Within MACE-MPA-0 (machine-learned potential), hexagonal YTi3N4 in P63/mmc, no. 194 is found to have a second-order elastic constant C44 of 157.7 GPa, a ν (Hill average) of 0.236, a longitudinal wave velocity of the polycrystalline aggregate of 8.805 km/s, a v_t (polycrystal) of 5.176 km/s and a θ_D^el of 777.5 K.
Within GAM, orthorhombic LaCo2P in Cmmm, no. 65 (ferromagnetic) (remark: doubtful: it includes the strain energy of another functional's geometry) is found to have a ΔE_f of -0.30 eV atom⁻¹.
Within DFT (r2SCAN), orthorhombic Hf3Sc2In3 in Immm, no. 71 is found to have a mean density of states in a window of roughly ±0.2 eV centred on E_F of 0.590 states/eV per atom, a Hill-averaged shear modulus G_H of 51.91 GPa, a polycrystalline Young's modulus (Hill) of 131.6 GPa, a ν (Hill average) of 0.267, a longitudinal wave velocity of the polycrystalline aggregate of 4.220 km/s and a v_t (polycrystal) of 2.379 km/s.
Within MEAM (force field), hexagonal VCo3 in P63/mmc, no. 194 (ε_biax = -3% in the (10-10) plane) is found to have an E_strained − E_unstrained of 19.08 meV atom⁻¹ and an average in-plane normal stress (+ tensile, − compressive) of -9.355 GPa.
Within DFT (r2SCAN), tetragonal BaY2O2 in I4/mmm, no. 139 is found to have a mean density of states in a window of roughly ±0.2 eV centred on E_F of 0.517 states/eV per atom.
orthorhombic MnRhNiGa in Pmmm, no. 47 was studied in DFT (r2SCAN), where its ΔE_f equals -0.51 eV atom⁻¹.
Within DFT (r2SCAN), Fe4Ti3Si in Im-3m (at 10 GPa) is found to have a mean density of states in a window of roughly ±0.2 eV centred on E_F of 0.104 states/eV per atom.
Within r²SCAN+rVV10, monoclinic C6H8Cl2N2Ni in P2/c, no. 13 is found to have a computed E_g^dir of 1.180 eV.
Within GAM, Y2MnZrS6 in R3 (spins parallel) is found to have a max. atomic spin moment m_s of 4.466 μ_B.
Within GFN1-xTB (tight binding), monoclinic Ge3SiC2 in Cm, no. 8 is found to have a mean density of states in a window of roughly ±0.2 eV centred on E_F of 0.065 states/eV per atom, a Hill-averaged shear modulus G_H of 57.47 GPa, a polycrystalline Young's modulus (Hill) of 146.9 GPa, a ν (Hill average) of 0.278, a longitudinal wave velocity of the polycrystalline aggregate of 6.306 km/s and a v_t (polycrystal) of 3.497 km/s.
PtCo3Si8 in Cmmm was studied in DFT (r2SCAN), where its mass per unit volume equals 6.230 g/cc, its average distance from each atom to its closest neighbor equals 2.304 Å, its unit-cell edge length a equals 7.619 Å, its b-axis length equals 11.00 Å, its unit-cell parameter c equals 3.795 Å and its average nearest-neighbor distance at the 8-coordinate Pt site equals 2.461 Å.
Within DFT (PBEsol), Sr4Zr3O10 in I4/mmm is found to have a median energy of optical transitions of 7.959 eV.